[CHGNet 0.3.0 (machine-learned potential)] Ag6AsPO8 in R3, (10-10) biaxial strain, ε∥ = -4.5%, ε⊥ = 0: ΔE vs. the undeformed cell = 21.21 meV atom⁻¹, avg. in-plane stress (+ = tension) = -6.080 GPa
[r²SCAN] ScZr2As in Cmcm: theoretical band gap = 0.00 eV